crystal  symmetry  functional  formation energy [eV per atom]
Ba3Ti2O7 (barium titanium oxide)  I4/mmm  r2SCAN+D3(BJ)-ATM  -3.4